{"formula": "Ru3PtGa4", "sg": "R-3m", "case": "(10-10) surface, 6.1 Å film", "xc": "vdW-DF2", "calculated energy gap [eV]": 0.00}
{"formula": "orthorhombic FeNi5", "sg": "Cmmm, #65", "case": "(0 1 0) facet, 5.2 Å film", "xc": "HSE06", "calculated energy gap [eV]": 0.00}
{"formula": "Mn2Zr2CGe2", "sg": "I4/mmm", "case": "(100) surface, 5.7 Å film", "xc": "HSE06", "calculated energy gap [eV]": 0.00}
{"formula": "rhombohedral Ni2AuIn4", "sg": "R-3m, #166", "case": "(10-11) facet, 3.6 Å film", "xc": "HSE06", "calculated energy gap [eV]": 0.00}
{"formula": "tetragonal SrIrGe3", "sg": "I4mm, #107", "case": "(1 0 0) facet, 13.3 Å film", "xc": "PBEsol", "calculated energy gap [eV]": 0.00}
{"formula": "tetragonal Pt4CuAg", "sg": "I-4m2, #119", "xc": "HSEsol+SOC", "calculated energy gap [eV]": 0.00}
{"formula": "tetragonal Li2AcBS4", "sg": "I-42m, #121", "case": "(1 0 0) facet, 6.3 Å film", "xc": "HSE06", "calculated energy gap [eV]": 2.91}
{"formula": "face-centered cubic Ir", "case": "(3 1 1) facet, 10.4 Å film", "xc": "PBEsol", "calculated energy gap [eV]": 0.00, "measured": "bulk Ir (fcc, Fm-3m): band gap = 0 eV (a metal, no gap)"}